First-principles data

Rb2PbSnGeSe4 (Cm) by PBEsol => mixing energy relative to Rb2PbSn2Se4 and Rb2PbGe2Se4 in the C2/m structure -3.561 meV atom⁻¹